First-principles data

[GGA-PBEsol] Ru2PtCuAl2 (space group Cmmm), neutral Al vacancy, 24-atom cell: near-Fermi-level density of states (DOS, window half-width ≈ 0.4 eV) = 0.936 states/eV per atom
[GGA-PBEsol] intermetallic SrZnBi2 (space group #139), neutral C in an interstitial position, supercell of 32 atoms (remark: doubtful: it relaxed to a cell whose proportions differ from the given one's by over 8%): near-Fermi-level density of states (DOS, window half-width ≈ 0.4 eV) = 0.305 states/eV per atom
[HSE] Zr3NbSi4C8 (space group #6): near-Fermi-level density of states (DOS, window half-width ≈ 0.4 eV) = 0.179 states/eV per atom
[HSEsol] Ti3Nb3Si4 (space group Amm2): near-Fermi-level density of states (DOS, window half-width ≈ 0.4 eV) = 0.260 states/eV per atom
[HSE] ScHfZr2N (space group P2/m), Ti substituting for Zr, 1 in 12: near-Fermi-level density of states (DOS, window half-width ≈ 0.4 eV) = 0.689 states/eV per atom
[AM05] B2 PdAl (space group #221), Sn replacing Pd, substituted fraction x = 1/16: near-Fermi-level density of states (DOS, window half-width ≈ 0.4 eV) = 0.292 states/eV per atom
[r²SCAN] Mo3Pd13 (space group Amm2), neutral Pd-on-Mo antisite (next to 1 Mo and 11 Pd), 32-atom cell: near-Fermi-level density of states (DOS, window half-width ≈ 0.4 eV) = 0.915 states/eV per atom
[SCAN] Ta3Mo2Rh (space group P4/mmm): near-Fermi-level density of states (DOS, window half-width ≈ 0.4 eV) = 0.594 states/eV per atom